Calculated properties

Within DFT-r2SCAN, 3R beta-CCuNS (No. 160) is found to have a total magnetic moment per atom of 0.00 μB/atom.